DFT results

- cubic HfO$_{2}$ (#225): LDA (remark: doubtful: it includes the strain energy of another functional's geometry) formation energy per atom -3.8 eV/atom; vs experimental value: HfO2 (phase not stated): formation enthalpy -1113 kJ/mol, or -3.845 eV/atom (298 K)
- TaNbC2 (P-6m2): PET-OMat-S (machine-learned potential) elastic stiffness coefficient c$_{44}$ 59.74 GPa
- VWO$_{5}$ (#31), +1.2% biaxial strain in the (001) plane: PBEsol theoretical bandgap 0.0 eV
- BiGeSbTe4, 2D form, uniaxial strain of -2% in the sheet plane, transverse to the shortest primitive vector: PET-OMat-S (machine-learned potential) energy difference ΔE with respect to the unstrained lattice 1.380 meV atom⁻¹, in-plane uniaxial stress (+ tensile, − compressive) -0.970 N/m
- CrBr$_{2}$ (#12): PBEsol0 (remark: not the ground state) theoretical bandgap 3.3 eV
- MgS (#186), -1% biaxial strain in the (0001) plane: PBEsol low-frequency dielectric constant 7; vs experimental value: unstrained MgS (rock salt, Fm-3m): static permittivity 11
- ordered GeS$_{0.5}$Se$_{0.5}$ (#26): r²SCAN+rVV10 (remark: doubtful: it includes the strain energy of another functional's geometry) formation energy per atom -0.3 eV/atom
- Ni$_{3}$Ag$_{3}$Sn$_{2}$ (#25): PET-OMat-S (machine-learned potential) V/N 16 Å³/atom
- CuO (P4/nmm): SevenNet-0 (machine-learned potential) (remark: doubtful: it includes the strain energy of another functional's geometry) formation energy per atom -0.4 eV/atom; vs experimental value: CuO (monoclinic, C2/c): formation enthalpy -155.2 kJ/mol (298 K)
- In$_{4}$Al$_{3}$P$_{3}$As$_{4}$ (#160), +1% biaxial strain in the (0001) plane, other dimensions held: PET-OMat-S (machine-learned potential) energy difference ΔE with respect to the unstrained lattice 2.262 meV atom⁻¹, average in-plane normal stress (+ tensile, − compressive) 1.380 GPa
- YScN$_{2}$ (#141): LDA lowest zone-centre optic mode frequency (negative when imaginary) 40.72 cm⁻¹
- Ti$_{3}$Mo$_{3}$C$_{2}$N$_{4}$ (#164), +3.6% shear strain between [11-20] and [1-100]: r²SCAN DOS within ~0.4 eV of E$_{F}$ 0.430 states/eV per atom, energy difference ΔE with respect to the unstrained lattice 6.892 meV atom⁻¹, shear component of the stress tensor 6.096 GPa